DFT results

HSE06 + SOC predicts that electrons in CaInNbO5 (calcium indium niobium oxide) (C2/c, monoclinic) has a Seebeck coefficient (1e+18 cm⁻³ doping, 600 K) of -542 μV K⁻¹, a Seebeck coefficient (1e+19 cm⁻³ doping, 600 K) of -347 μV K⁻¹, a Seebeck coefficient (1e+20 cm⁻³ doping, 600 K) of -175 μV K⁻¹ and a Seebeck coefficient (1e+21 cm⁻³ doping, 600 K) of -104 μV K⁻¹. HSE06 + SOC gives electrons in Sr-Zn-Bi compound SrZnBi2 (I4/mmm, tetragonal) a Seebeck coefficient (1e+18 cm⁻³ doping, 600 K) of -33 μV K⁻¹, a Seebeck coefficient (1e+19 cm⁻³ doping, 600 K) of -35 μV K⁻¹, a Seebeck coefficient (1e+20 cm⁻³ doping, 600 K) of -52 μV K⁻¹ and a Seebeck coefficient (1e+21 cm⁻³ doping, 600 K) of -78 μV K⁻¹. HSE06 + SOC gives holes in PbFCl-type lead fluoroiodide a Seebeck coefficient (1e+18 cm⁻³ doping, 600 K) of 665 μV K⁻¹, a Seebeck coefficient (1e+19 cm⁻³ doping, 600 K) of 469 μV K⁻¹, a Seebeck coefficient (1e+20 cm⁻³ doping, 600 K) of 286 μV K⁻¹ and a Seebeck coefficient (1e+21 cm⁻³ doping, 600 K) of 150 μV K⁻¹. HSE06 + SOC gives holes in BPSe4 (I-4, tetragonal) a Seebeck coefficient (1e+18 cm⁻³ doping, 600 K) of 507 μV K⁻¹, a Seebeck coefficient (1e+19 cm⁻³ doping, 600 K) of 312 μV K⁻¹, a Seebeck coefficient (1e+20 cm⁻³ doping, 600 K) of 146 μV K⁻¹ and a Seebeck coefficient (1e+21 cm⁻³ doping, 600 K) of 95 μV K⁻¹. r2SCAN + SOC gives electrons in BiCuSnS4 (bismuth copper tin sulfide) (Imma, orthorhombic) (remark: The undoped crystal's own electrons and holes change the coefficient by 10 μV/K or more up to 10¹⁹ per cm³ at 300 K, up to 10²⁰ at 600 K and up to 10²⁰ at 900 K, and the second set's often at heavier doping and lower temperature too. Those values hang on the overlap, and on giving electrons and holes the same relaxation time. r2SCAN can close a real gap. HSE06 gives these bands a gap of 0.29 eV) a Seebeck coefficient (1e+18 cm⁻³ doping, 600 K) of -37 μV K⁻¹, a Seebeck coefficient (1e+19 cm⁻³ doping, 600 K) of -44 μV K⁻¹, a Seebeck coefficient (1e+20 cm⁻³ doping, 600 K) of -92 μV K⁻¹ and a Seebeck coefficient (1e+21 cm⁻³ doping, 600 K) of -42 μV K⁻¹. HSE06 + SOC predicts that holes in ordered Ge0.5Si0.5O2 (I-4, tetragonal) (remark: The holes are so heavy that they may hop rather than move in bands, which the calculation assumes) has a Seebeck coefficient (1e+18 cm⁻³ doping, 600 K) of 914 μV K⁻¹, a Seebeck coefficient (1e+19 cm⁻³ doping, 600 K) of 715 μV K⁻¹, a Seebeck coefficient (1e+20 cm⁻³ doping, 600 K) of 517 μV K⁻¹ and a Seebeck coefficient (1e+21 cm⁻³ doping, 600 K) of 318 μV K⁻¹. r2SCAN + SOC gives holes in BaBiAlS4 (P21/m) a Seebeck coefficient (1e+18 cm⁻³ doping, 600 K) of 696 μV K⁻¹, a Seebeck coefficient (1e+19 cm⁻³ doping, 600 K) of 498 μV K⁻¹, a Seebeck coefficient (1e+20 cm⁻³ doping, 600 K) of 301 μV K⁻¹ and a Seebeck coefficient (1e+21 cm⁻³ doping, 600 K) of 119 μV K⁻¹. HSE06 + SOC predicts that electrons in hexagonal perovskite rubidium magnesium hydride (P63/mmc, hexagonal) has a Seebeck coefficient (1e+18 cm⁻³ doping, 600 K) of -461 μV K⁻¹, a Seebeck coefficient (1e+19 cm⁻³ doping, 600 K) of -267 μV K⁻¹ and a Seebeck coefficient (1e+20 cm⁻³ doping, 600 K) of -101 μV K⁻¹. HSE06 + SOC predicts that holes in barium pyrovanadate (P-1, triclinic) has a Seebeck coefficient (1e+18 cm⁻³ doping, 600 K) of 761 μV K⁻¹, a Seebeck coefficient (1e+19 cm⁻³ doping, 600 K) of 563 μV K⁻¹, a Seebeck coefficient (1e+20 cm⁻³ doping, 600 K) of 364 μV K⁻¹ and a Seebeck coefficient (1e+21 cm⁻³ doping, 600 K) of 161 μV K⁻¹. r2SCAN + SOC predicts that holes in monoclinic SiP2O7 (P21/c) (remark: The holes are so heavy that they may hop rather than move in bands, which the calculation assumes) has a Seebeck coefficient (1e+18 cm⁻³ doping, 600 K) of 769 μV K⁻¹, a Seebeck coefficient (1e+19 cm⁻³ doping, 600 K) of 571 μV K⁻¹, a Seebeck coefficient (1e+20 cm⁻³ doping, 600 K) of 372 μV K⁻¹ and a Seebeck coefficient (1e+21 cm⁻³ doping, 600 K) of 166 μV K⁻¹. HSE06 + SOC predicts that electrons in PbC10N2H8Br2 (C2/m) has a Seebeck coefficient (1e+18 cm⁻³ doping, 600 K) of -681 μV K⁻¹, a Seebeck coefficient (1e+19 cm⁻³ doping, 600 K) of -483 μV K⁻¹, a Seebeck coefficient (1e+20 cm⁻³ doping, 600 K) of -285 μV K⁻¹ and a Seebeck coefficient (1e+21 cm⁻³ doping, 600 K) of -89 μV K⁻¹. r2SCAN + SOC predicts that electrons in Ba3Al2P4 (barium aluminum phosphide) (C2/c, monoclinic) has a Seebeck coefficient (1e+18 cm⁻³ doping, 600 K) of -650 μV K⁻¹, a Seebeck coefficient (1e+19 cm⁻³ doping, 600 K) of -452 μV K⁻¹, a Seebeck coefficient (1e+20 cm⁻³ doping, 600 K) of -258 μV K⁻¹ and a Seebeck coefficient (1e+21 cm⁻³ doping, 600 K) of -90 μV K⁻¹. r2SCAN + SOC gives holes in Zr2Ni2InSb (I-42d) (remark: The undoped crystal's own electrons and holes change the coefficient by 10 μV/K or more up to 10¹⁹ per cm³ at 600 K and up to 10²⁰ at 900 K, and the second set's often at heavier doping and lower temperature too. Those values, of which some even have their sign reversed, hang on the gap, and on giving electrons and holes the same relaxation time. HSE06 gives these bands a gap of 0.58 eV) a Seebeck coefficient (1e+18 cm⁻³ doping, 600 K) of -12 μV K⁻¹, a Seebeck coefficient (1e+19 cm⁻³ doping, 600 K) of 522 μV K⁻¹, a Seebeck coefficient (1e+20 cm⁻³ doping, 600 K) of 370 μV K⁻¹ and a Seebeck coefficient (1e+21 cm⁻³ doping, 600 K) of 176 μV K⁻¹. r2SCAN + SOC predicts that holes in RbCaH3 (Pm-3m) has a Seebeck coefficient (1e+18 cm⁻³ doping, 600 K) of 846 μV K⁻¹, a Seebeck coefficient (1e+19 cm⁻³ doping, 600 K) of 648 μV K⁻¹, a Seebeck coefficient (1e+20 cm⁻³ doping, 600 K) of 450 μV K⁻¹ and a Seebeck coefficient (1e+21 cm⁻³ doping, 600 K) of 254 μV K⁻¹. r2SCAN + SOC predicts that holes in BaYF5 (barium yttrium fluoride) (C2/c, monoclinic) (remark: The holes are so heavy that they may hop rather than move in bands, which the calculation assumes) has a Seebeck coefficient (1e+18 cm⁻³ doping, 600 K) of 825 μV K⁻¹, a Seebeck coefficient (1e+19 cm⁻³ doping, 600 K) of 627 μV K⁻¹, a Seebeck coefficient (1e+20 cm⁻³ doping, 600 K) of 429 μV K⁻¹ and a Seebeck coefficient (1e+21 cm⁻³ doping, 600 K) of 237 μV K⁻¹. HSE06 + SOC gives electrons in NaSn(C2O4)F·H2O (P-1, triclinic) a Seebeck coefficient (1e+18 cm⁻³ doping, 600 K) of -757 μV K⁻¹, a Seebeck coefficient (1e+19 cm⁻³ doping, 600 K) of -559 μV K⁻¹, a Seebeck coefficient (1e+20 cm⁻³ doping, 600 K) of -360 μV K⁻¹ and a Seebeck coefficient (1e+21 cm⁻³ doping, 600 K) of -158 μV K⁻¹. r2SCAN + SOC gives holes in Ba4Bi2O9 (P-1) (remark: The undoped crystal's own electrons and holes change the coefficient by 10 μV/K or more up to 10¹⁸ per cm³ at 900 K, and the second set's often at heavier doping and lower temperature too. Those values hang on the gap, and on giving electrons and holes the same relaxation time. r2SCAN usually makes a gap too narrow. HSE06 gives these bands a gap of 2.25 eV; The holes are so heavy that they may hop rather than move in bands, which the calculation assumes) a Seebeck coefficient (1e+18 cm⁻³ doping, 600 K) of 754 μV K⁻¹, a Seebeck coefficient (1e+19 cm⁻³ doping, 600 K) of 556 μV K⁻¹, a Seebeck coefficient (1e+20 cm⁻³ doping, 600 K) of 358 μV K⁻¹ and a Seebeck coefficient (1e+21 cm⁻³ doping, 600 K) of 161 μV K⁻¹. r2SCAN + SOC gives holes in cadmium oxide (F-43m, cubic) (remark: The undoped crystal's own electrons and holes change the coefficient by 10 μV/K or more up to 10¹⁹ per cm³ at 300 K, up to 10²⁰ at 600 K and up to 10²⁰ at 900 K, and the second set's often at heavier doping and lower temperature too. Those values, of which some even have their sign reversed, hang on the gap, and on giving electrons and holes the same relaxation time. r2SCAN usually makes a gap too narrow. HSE06 gives these bands a gap of 0.97 eV) a Seebeck coefficient (1e+18 cm⁻³ doping, 600 K) of -74 μV K⁻¹, a Seebeck coefficient (1e+19 cm⁻³ doping, 600 K) of -28 μV K⁻¹, a Seebeck coefficient (1e+20 cm⁻³ doping, 600 K) of 264 μV K⁻¹ and a Seebeck coefficient (1e+21 cm⁻³ doping, 600 K) of 180 μV K⁻¹. r2SCAN + SOC predicts that electrons in Ba3Ti2O7 (barium titanium oxide) (I4/mmm, tetragonal) has a Seebeck coefficient (1e+18 cm⁻³ doping, 600 K) of -614 μV K⁻¹, a Seebeck coefficient (1e+19 cm⁻³ doping, 600 K) of -416 μV K⁻¹, a Seebeck coefficient (1e+20 cm⁻³ doping, 600 K) of -221 μV K⁻¹ and a Seebeck coefficient (1e+21 cm⁻³ doping, 600 K) of -55 μV K⁻¹. HSE06 + SOC predicts that electrons in Ba3Sr3Sb2N2 (P63/mmc, hexagonal) has a Seebeck coefficient (1e+18 cm⁻³ doping, 600 K) of -568 μV K⁻¹, a Seebeck coefficient (1e+19 cm⁻³ doping, 600 K) of -372 μV K⁻¹, a Seebeck coefficient (1e+20 cm⁻³ doping, 600 K) of -194 μV K⁻¹ and a Seebeck coefficient (1e+21 cm⁻³ doping, 600 K) of -70 μV K⁻¹. r2SCAN + SOC gives holes in C7H7MgNO6 (C2/c) (remark: The holes are so heavy that they may hop rather than move in bands, which the calculation assumes) a Seebeck coefficient (1e+18 cm⁻³ doping, 600 K) of 792 μV K⁻¹, a Seebeck coefficient (1e+19 cm⁻³ doping, 600 K) of 594 μV K⁻¹, a Seebeck coefficient (1e+20 cm⁻³ doping, 600 K) of 396 μV K⁻¹ and a Seebeck coefficient (1e+21 cm⁻³ doping, 600 K) of 199 μV K⁻¹. r2SCAN + SOC gives electrons in SrAg2O4 (strontium silver oxide) (I41/a, tetragonal) (remark: The undoped crystal's own electrons and holes change the coefficient by 10 μV/K or more up to 10¹⁸ per cm³ at 900 K, and the second set's often at heavier doping and lower temperature too. Those values hang on the gap, and on giving electrons and holes the same relaxation time. r2SCAN usually makes a gap too narrow. HSE06 gives these bands a gap of 2.47 eV) a Seebeck coefficient (1e+18 cm⁻³ doping, 600 K) of -725 μV K⁻¹, a Seebeck coefficient (1e+19 cm⁻³ doping, 600 K) of -527 μV K⁻¹, a Seebeck coefficient (1e+20 cm⁻³ doping, 600 K) of -329 μV K⁻¹ and a Seebeck coefficient (1e+21 cm⁻³ doping, 600 K) of -138 μV K⁻¹. r2SCAN + SOC gives holes in orthorhombic CsAgCl2 a Seebeck coefficient (1e+18 cm⁻³ doping, 600 K) of 739 μV K⁻¹, a Seebeck coefficient (1e+19 cm⁻³ doping, 600 K) of 540 μV K⁻¹, a Seebeck coefficient (1e+20 cm⁻³ doping, 600 K) of 342 μV K⁻¹ and a Seebeck coefficient (1e+21 cm⁻³ doping, 600 K) of 146 μV K⁻¹. HSE06 + SOC predicts that holes in Ca3GeN3 (R-3, rhombohedral) has a Seebeck coefficient (1e+18 cm⁻³ doping, 600 K) of 704 μV K⁻¹, a Seebeck coefficient (1e+19 cm⁻³ doping, 600 K) of 506 μV K⁻¹, a Seebeck coefficient (1e+20 cm⁻³ doping, 600 K) of 309 μV K⁻¹ and a Seebeck coefficient (1e+21 cm⁻³ doping, 600 K) of 126 μV K⁻¹. r2SCAN + SOC predicts that holes in Zn3BeS4 (zinc beryllium sulfide) (R3m, rhombohedral) has a Seebeck coefficient (1e+18 cm⁻³ doping, 600 K) of 638 μV K⁻¹, a Seebeck coefficient (1e+19 cm⁻³ doping, 600 K) of 441 μV K⁻¹, a Seebeck coefficient (1e+20 cm⁻³ doping, 600 K) of 248 μV K⁻¹ and a Seebeck coefficient (1e+21 cm⁻³ doping, 600 K) of 97 μV K⁻¹. HSE06 + SOC predicts that holes in SrAl2SiO3N2 (P212121, orthorhombic) (remark: The holes are so heavy that they may hop rather than move in bands, which the calculation assumes) has a Seebeck coefficient (1e+18 cm⁻³ doping, 600 K) of 770 μV K⁻¹, a Seebeck coefficient (1e+19 cm⁻³ doping, 600 K) of 571 μV K⁻¹, a Seebeck coefficient (1e+20 cm⁻³ doping, 600 K) of 373 μV K⁻¹ and a Seebeck coefficient (1e+21 cm⁻³ doping, 600 K) of 177 μV K⁻¹. r2SCAN + SOC predicts that electrons in Sr-Cu-Bi compound SrCuBi (P63/mmc, hexagonal) (remark: The undoped crystal's own electrons and holes change the coefficient by 10 μV/K or more up to 10²⁰ per cm³ at 300 K, up to 10²¹ at 600 K and up to 10²¹ at 900 K, and the second set's often at heavier doping and lower temperature too. Those values hang on the overlap, and on giving electrons and holes the same relaxation time. r2SCAN can close a real gap) has a Seebeck coefficient (1e+18 cm⁻³ doping, 600 K) of -24 μV K⁻¹, a Seebeck coefficient (1e+19 cm⁻³ doping, 600 K) of -32 μV K⁻¹, a Seebeck coefficient (1e+20 cm⁻³ doping, 600 K) of -94 μV K⁻¹ and a Seebeck coefficient (1e+21 cm⁻³ doping, 600 K) of -135 μV K⁻¹. HSE06 + SOC predicts that electrons in K2Mg(CO3)2·4H2O (P21/c, monoclinic) has a Seebeck coefficient (1e+18 cm⁻³ doping, 600 K) of -517 μV K⁻¹, a Seebeck coefficient (1e+19 cm⁻³ doping, 600 K) of -321 μV K⁻¹ and a Seebeck coefficient (1e+20 cm⁻³ doping, 600 K) of -142 μV K⁻¹. HSE06 + SOC gives holes in chalcopyrite MgSnAs2 a Seebeck coefficient (1e+18 cm⁻³ doping, 600 K) of 580 μV K⁻¹, a Seebeck coefficient (1e+19 cm⁻³ doping, 600 K) of 385 μV K⁻¹, a Seebeck coefficient (1e+20 cm⁻³ doping, 600 K) of 208 μV K⁻¹ and a Seebeck coefficient (1e+21 cm⁻³ doping, 600 K) of 86 μV K⁻¹. HSE06 + SOC predicts that electrons in zinc silicate phase II has a Seebeck coefficient (1e+18 cm⁻³ doping, 600 K) of -454 μV K⁻¹, a Seebeck coefficient (1e+19 cm⁻³ doping, 600 K) of -260 μV K⁻¹ and a Seebeck coefficient (1e+20 cm⁻³ doping, 600 K) of -97 μV K⁻¹. r2SCAN + SOC predicts that electrons in AgBiMo4O14 (silver bismuth molybdenum oxide) (I4, tetragonal) has a Seebeck coefficient (1e+18 cm⁻³ doping, 600 K) of -713 μV K⁻¹, a Seebeck coefficient (1e+19 cm⁻³ doping, 600 K) of -514 μV K⁻¹, a Seebeck coefficient (1e+20 cm⁻³ doping, 600 K) of -316 μV K⁻¹ and a Seebeck coefficient (1e+21 cm⁻³ doping, 600 K) of -122 μV K⁻¹. HSE06 + SOC predicts that electrons in BaPd(IO3)4 (P1, triclinic) has a Seebeck coefficient (1e+18 cm⁻³ doping, 600 K) of -733 μV K⁻¹, a Seebeck coefficient (1e+19 cm⁻³ doping, 600 K) of -535 μV K⁻¹, a Seebeck coefficient (1e+20 cm⁻³ doping, 600 K) of -337 μV K⁻¹ and a Seebeck coefficient (1e+21 cm⁻³ doping, 600 K) of -138 μV K⁻¹.